First-principles data

DFT (PBE) gives GaAlAsSb (space group R3m) (+2% biaxial strain in the (0001) plane, other dimensions held) a mean distance to the nearest neighbour of 2.576 Å, a shortest distance from Sb to its first shell of neighbours of 2.663 Å and a longest distance from Sb to its first shell of neighbours of 2.708 Å.
DFT (PBEsol) gives SnSiC2 (space group Pmm2) (on the lattice of GeSiC2) a mean distance to the nearest neighbour of 1.775 Å and a mean distance from the Sn site to its 2 nearest neighbours of 2.179 Å.
r2SCAN meta-GGA gives Hf2O6PbSr (space group P4/mmm, No. 123) (in the unit cell of SrPbTi2O6) a mean distance to the nearest neighbour of 2.118 Å and a mean distance from the Hf site to its 6 nearest neighbours of 1.961 Å.
PBE+D3(BJ) gives Be2CLi2Se (space group P4mm, No. 99) (in the unit cell of Li2Be2CTe) a mean distance to the nearest neighbour of 2.165 Å and a mean distance from the Se site to its 13 nearest neighbours of 2.792 Å.
DFT (PBE) gives NbO6Pb2Zr (space group P4/mmm, No. 123) (-4.5% (001) biaxial strain, out-of-plane dimension fixed) a mean distance to the nearest neighbour of 2.149 Å, a shortest distance from O to its first shell of neighbours of 1.975 Å and a longest distance from O to its first shell of neighbours of 2.114 Å.
DFT-LDA predicts that a sheet of Ga3SbSe6 has a mean distance to the nearest neighbour of 2.450 Å, a height between the outermost atoms of 6.587 Å, a lattice constant a of 3.823 Å, a lattice constant b of 6.665 Å and a mean distance from the Ga site to its 6 nearest neighbours of 2.789 Å.
PBE+D3(BJ) predicts that Mo2S5Se3Ta2 (space group Pm, No. 6) (shear strain of +4.5% between the [100] and [010] directions) has a mean distance to the nearest neighbour of 2.443 Å, a shortest distance from Ta to its first shell of neighbours of 2.417 Å and a longest distance from Ta to its first shell of neighbours of 2.595 Å.
DFT (PBEsol) gives Ba2CoHgO4 (space group P4/mmm, No. 123) (+1.5% axial strain along [100] at fixed cross-section) a mean distance to the nearest neighbour of 2.150 Å, a shortest distance from Co to its first shell of neighbours of 1.876 Å and a longest distance from Co to its first shell of neighbours of 1.904 Å.
DFT (PBE) gives In2CTe (space group R3m) (+1.5% uniaxial strain along [0001], other dimensions held) a mean distance to the nearest neighbour of 2.394 Å, a shortest distance from Te to its first shell of neighbours of 2.829 Å and a longest distance from Te to its first shell of neighbours of 3.270 Å.
DFT (PBEsol) predicts that a two-dimensional structure of BrClFe has a mean distance to the nearest neighbour of 2.480 Å, a height between the outermost atoms of 2.887 Å, a lattice constant a of 3.533 Å and a mean distance from the Fe site to its 6 nearest neighbours of 2.500 Å.
DFT (PBEsol) predicts that a two-dimensional structure of cadmium sulphide has a mean distance to the nearest neighbour of 2.654 Å, a height between the outermost atoms of 3.006 Å, a lattice constant a of 3.726 Å and a mean distance from the Cd site to its 3 nearest neighbours of 2.656 Å.
DFT (PBEsol) predicts that ScCrInC (space group P-6m2) (on the lattice of ScNbInC) has a mean distance to the nearest neighbour of 2.368 Å and a mean distance from the Cr site to its 3 nearest neighbours of 2.040 Å.
DFT (PBE) predicts that Pt2TaSi (space group Pmc21) (+1.5% uniaxial strain along [001], other dimensions held) has a mean distance to the nearest neighbour of 2.529 Å, a shortest distance from Pt to its first shell of neighbours of 2.456 Å and a longest distance from Pt to its first shell of neighbours of 3.020 Å.
PBE+D3(BJ) predicts that Mo3ReS8 (space group Pmm2, No. 25) (+1% axial strain along [001] at fixed cross-section) (remark: doubtful: a control may not isolate what it is meant to, or may not be quite as described) has a mean distance to the nearest neighbour of 2.393 Å, a shortest distance from Mo to its first shell of neighbours of 2.397 Å and a longest distance from Mo to its first shell of neighbours of 2.447 Å.
r2SCAN meta-GGA predicts that orthorhombic dicalcium germanide (-1.5% (001) biaxial strain, out-of-plane dimension fixed) has a mean distance to the nearest neighbour of 3.015 Å, a shortest distance from Ge to its first shell of neighbours of 2.969 Å and a longest distance from Ge to its first shell of neighbours of 3.527 Å.
DFT (PBEsol) predicts that α-germanium telluride (+1.5% axial strain along [11-20] at fixed cross-section) has a mean distance to the nearest neighbour of 2.835 Å, a shortest distance from Ge to its first shell of neighbours of 2.835 Å and a longest distance from Ge to its first shell of neighbours of 3.151 Å.